Simulation summary

Formula & System & Method & Remark & Result \\
\hline
clean Ge(001)-(2×1) & reaction Si2H6(g) → Si2H5* + H* (dissociative adsorption) at neighbouring atoms of two dimers in one row (bare Ge and bare Ge), 2.56 nm² cell & RPBE//r2SCAN+rVV10 & r2SCAN+rVV10 missed its lab check on barriers & E$_{a}$ from the adsorbed state 0.50 eV; E$_{TS}$ − E(separated reactants) 0.75 eV; E$_{a}$,rev 1.27 eV; ΔE‡_overall, largest rise from any state to a subsequent one 0.75 eV \\
(0001) surface of α-Al$_{2}$O$_{3}$, hydroxylated with 15.3 bridging OH per nm² & reaction O-H* + Y(MeCp)3 → O-Y(MeCp)2* + MeCpH (first ligand exchange), 1.37 nm² cell & RPBE//r2SCAN+rVV10 & r2SCAN+rVV10 missed its lab check on barriers & activation energy E$_{a}$ measured from the adsorbed state 1.01 eV; barrier height measured from the separated reactants 2.54 eV; E$_{a}$,rev (from adsorbed products) 1.31 eV; overall energy barrier including desorption (largest rise from any state to a subsequent one) 2.54 eV \\
In$_{0.5}$Ga$_{0.5}$P(001)-(2×2), H-covered & reaction Ga(C2H5)3(g) + H* → Ga(C2H5)2* + C2H6(g) (exchange with a surface group; the molecule's C atom bonds to the surface group's H atom, and the rest of the molecule stays on the surface) at a surface P atom, one H on each dimer, 1.28 nm² cell & RPBE//r2SCAN+rVV10 & not checked against measurements; one random arrangement of the alloy & E$_{a}$ from the adsorbed state 0.62 eV; E$_{TS}$ − E(separated reactants) 0.85 eV; activation energy of the reverse reaction starting from the adsorbed products 1.18 eV; overall energy barrier including desorption (largest rise from any state to a later one) 0.85 eV \\
Si(111), with one F on each top Si atom & etch step (*Si)2SiF2 + Br2(g) → (*Si)SiBrF2 + *SiBr (Br2 breaking the Si-Si back bond; once the site has reacted with 1 F2), 1.15 nm² cell & HSE06-D3(BJ)//r2SCAN+rVV10 with a ωB97M-V cluster correction & r2SCAN+rVV10 missed its lab check on barriers; a lower path may exist; an adsorbed atom starts beneath the surface & E$_{a}$ (from the adsorbed state) 1.32 eV; energy of the transition state with respect to the infinitely separated reactants 1.11 eV; effective activation energy E$_{a}$,eff (greatest rise from any state to any later state) 1.32 eV \\
a-Si$_{2}$N$_{2}$O & reaction Si-O + H2S → Si-SH + H-O of one molecule with one Si-O bond, at one 1.64 Å bond picked as typical, with the attacked Si bonded to 1 O and 3 N, and the leaving O to 2 Si at an angle of 114° to the bond & r2SCAN on r2SCAN+rVV10 geometries & barely checked against measurements; a learned potential made the glass; other bonds change too; probably about 0.2 eV too low, to judge by coupled cluster on molecules; the highest of 2 saddles; includes the molecule's move from another atom, where it may react more easily; the attacked bond doesn't fully break & E$_{act}$ with respect to the molecule's most favorable state next to the bond 2.07 eV \\
β-Si$_{3}$N$_{4}$(0001) surface with 6.0 Cl atoms and 6.0 NH groups per nm² & etch step (*N)2(*NH)SiCl + HCl(g) → (*N)(*NH)SiCl2 + *NH (HCl breaking the Si-N back bond (to *N)), 1.50 nm² cell & RPBE//r2SCAN+rVV10 & r2SCAN+rVV10 missed its lab check on barriers; a higher saddle may lie on the way; the saddle covers only a later part of the step; the saddle may be that of another motion & E$_{a}$ (from the adsorbed state) 3.31 eV; energy of the transition state with respect to the infinitely separated reactants 3.34 eV \\
bare Pt(111) & reaction ZnEt* → Zn* + Et* (further dissociation; following ZnEt2 → ZnEt* + Et*; the grafted Zn is bonded to three Pt of the surface), 1.07 nm² cell & r2SCAN+rVV10 & not checked against measurements; its electronic state is in doubt & energy barrier 0.63 eV; E$_{a}$,rev 0.72 eV \\
α-cristobalite SiO2(101) with 4.9 single silanols per nm² & reaction O-Mn(iPr-amd)* + H2S → O-Mn(SH)* + HiPr-amd (co-reactant's ligand exchange; following O-H* + Mn(iPr-amd)2 → O-Mn(iPr-amd)* + HiPr-amd; the grafted Mn is bonded to one O and one OH of the surface; iPr-amd = N,N'-diisopropylacetamidinato), 1.63 nm² cell & RPBE//r2SCAN+rVV10 & r2SCAN+rVV10 missed its lab check on barriers; a barrierless path may exist; a lower path may exist & E$_{a}$ from the adsorbed state 0.32 eV; E$_{TS}$ − E(separated reactants) 0.22 eV; activation energy of the reverse reaction starting from the adsorbed products 1.11 eV; overall energy barrier including desorption (largest rise from any state to a later one) 0.44 eV \\